Calculated properties

- PrNi$_{2}$In (space group Pmma): MS-PBEl theoretical band gap 0.00 eV
- Y2SnGe (space group C2/m), 4 + 4 superlattice: DFT-HSE06 theoretical band gap 0.00 eV
- inverse Heusler Fe$_{2}$CoGe: PBEsol+DMFT theoretical band gap 0.00 eV
- Rh$_{3}$Pt (space group I4/mmm): DFT (LDA) theoretical band gap 0.00 eV
- Zn2SiGeP2Sb2 (space group P1), 3 + 3 superlattice: DFT-HSE06 theoretical band gap 1.40 eV
- Nb2Ta2AlGa (space group P-6m2), 1 + 1 superlattice: DFT-HSE06 theoretical band gap 0.00 eV
- IrSiP (space group Pmn21): DFT-HSE06 theoretical band gap 0.49 eV
- TaCo$_{3}$ (space group I4/mmm): MGGAC theoretical band gap 0.00 eV